- LaSiGeTaO8 (space group I-4m2), (100) surface, 3.5 Å film: GGA-PBE calculated smallest valence-to-conduction band gap at the same k-point 1.964 eV